Simulation summary

compound; space group; functional; result
monoclinic Cu2RhBr6; C2/m; r2SCAN+U+rVV10; "Cu 3d orbital occupancy per atom 9.7; copper 3d band centre (filled states only, Fermi level at zero) -2.82 eV; Rh 4d orbital occupancy per atom 7.8; rhodium 4d band centre (filled states only, Fermi level at zero) -2.99 eV; Br 4p orbital occupancy per atom 5.3; bromine 4p band centre (filled states only, Fermi level at zero) -3.38 eV"
orthorhombic YAu3Ga; Pnma; r2SCAN; "Y 4d orbital occupancy per atom 2.2; yttrium 4d band centre (filled states only, Fermi level at zero) -3.05 eV; Au 5d orbital occupancy per atom 9.6; gold 5d band centre (filled states only, Fermi level at zero) -4.89 eV; Ga 4s orbital occupancy per atom 1.3; gallium 4s band centre (filled states only, Fermi level at zero) -7.03 eV"